First-principles data

| formula | symmetry | theory | top of the phonon spectrum at Γ with the LO–TO correction applied [cm^-1] |
|---|---|---|---|
| Mg12Zn3TcTe16 | I-43m | r²SCAN+rVV10, with HSE06's ε∞ | 294 |